Computed values

Crystal & Space group & Functional & Result \\
\hline
In2Ga6Sn & P-3m1 & DFT-r2SCAN & unscreened Drude plasma energy 6.73 eV; minimum principal-axis bare plasma energy ħω_p,min 6.17 eV; lowest plasmon energy 12.80 eV; negative of the ratio of the real to the imaginary part of the permittivity at 633 nm 1.6; solar-weighted absorptance of an optically thick sample 14 %; luminous transmittance T$_{lum}$ for a 10 nm thin film 10 % \\
Ba$_4$MgZn & P4/mmm & DFT-r2SCAN & unscreened Drude plasma energy 2.63 eV; minimum principal-axis bare plasma energy ħω_p,min 1.42 eV; lowest plasmon energy 7.36 eV; negative of the ratio of the real to the imaginary part of the permittivity at 633 nm 0.63; solar-weighted absorptance of an optically thick sample 44 %; luminous transmittance T$_{lum}$ for a 10 nm thin film 50 % \\
La2NiGe & P21/m & DFT-r2SCAN & unscreened Drude plasma energy 2.13 eV; minimum principal-axis bare plasma energy ħω_p,min 1.82 eV; lowest plasmon energy 12.10 eV; solar-weighted absorptance of an optically thick sample 48 %; luminous transmittance T$_{lum}$ for a 10 nm thin film 27 %; width of the hyperbolic region 0.00 eV \\
Y$_2$RhSn & P4/mmm & DFT-r2SCAN & unscreened Drude plasma energy 4.62 eV; minimum principal-axis bare plasma energy ħω_p,min 4.11 eV; lowest plasmon energy 12.49 eV; negative of the ratio of the real to the imaginary part of the permittivity at 633 nm 0.01; solar-weighted absorptance of an optically thick sample 43 %; luminous transmittance T$_{lum}$ for a 10 nm thin film 25 % \\
Sr2Ni2Cu15 & R-3m & DFT-r2SCAN & unscreened Drude plasma energy 4.38 eV; minimum principal-axis bare plasma energy ħω_p,min 4.02 eV; lowest plasmon energy 7.68 eV; negative of the ratio of the real to the imaginary part of the permittivity at 633 nm 0.63; solar-weighted absorptance of an optically thick sample 31 %; luminous transmittance T$_{lum}$ for a 10 nm thin film 29 % \\
Pd8AsS2 & C2/m & DFT-r2SCAN & unscreened Drude plasma energy 3.06 eV; minimum principal-axis bare plasma energy ħω_p,min 2.29 eV; solar-weighted absorptance of an optically thick sample 45 %; luminous transmittance T$_{lum}$ for a 10 nm thin film 30 %; width of the hyperbolic region 0.00 eV; average interband ε₂ between 800 and 2500 nm 36 \\
Y$_3$AsTe$_2$ & Immm & r2SCAN+rVV10 & unscreened Drude plasma energy 4.22 eV; minimum principal-axis bare plasma energy ħω_p,min 2.86 eV; lowest plasmon energy 1.76 eV; width of the transparency window above the plasmon 0.00 eV; solar-weighted absorptance of an optically thick sample 58 %; luminous transmittance T$_{lum}$ for a 10 nm thin film 67 % \\
BaCu$_2$As$_2$ & I4/mmm & DFT-r2SCAN & unscreened Drude plasma energy 4.32 eV; minimum principal-axis bare plasma energy ħω_p,min 3.37 eV; lowest plasmon energy 1.62 eV; width of the transparency window above the plasmon 0.00 eV; solar-weighted absorptance of an optically thick sample 49 %; luminous transmittance T$_{lum}$ for a 10 nm thin film 62 % \\
Pd$_5$In$_2$Bi & I4/mmm & DFT-r2SCAN & unscreened Drude plasma energy 5.42 eV; minimum principal-axis bare plasma energy ħω_p,min 4.43 eV; lowest plasmon energy 11.40 eV; negative of the ratio of the real to the imaginary part of the permittivity at 633 nm 0.57; solar-weighted absorptance of an optically thick sample 35 %; luminous transmittance T$_{lum}$ for a 10 nm thin film 33 % \\
Mg$_4$AuZn$_3$ & R$\bar{3}$m & DFT-r2SCAN & unscreened Drude plasma energy 8.18 eV; minimum principal-axis bare plasma energy ħω_p,min 7.84 eV; lowest plasmon energy 11.64 eV; negative of the ratio of the real to the imaginary part of the permittivity at 633 nm 3.0; solar-weighted absorptance of an optically thick sample 13 %; luminous transmittance T$_{lum}$ for a 10 nm thin film 24 % \\
La$_3$AgAu$_3$ & Imm2 & DFT-r2SCAN & unscreened Drude plasma energy 3.25 eV; minimum principal-axis bare plasma energy ħω_p,min 2.44 eV; lowest plasmon energy 11.57 eV; negative of the ratio of the real to the imaginary part of the permittivity at 633 nm 0.67; solar-weighted absorptance of an optically thick sample 39 %; luminous transmittance T$_{lum}$ for a 10 nm thin film 40 % \\
In$_{12}$GaBi$_3$ & P4/mmm & DFT-r2SCAN & unscreened Drude plasma energy 6.48 eV; minimum principal-axis bare plasma energy ħω_p,min 6.38 eV; lowest plasmon energy 11.19 eV; negative of the ratio of the real to the imaginary part of the permittivity at 633 nm 1.4; solar-weighted absorptance of an optically thick sample 15 %; luminous transmittance T$_{lum}$ for a 10 nm thin film 13 % \\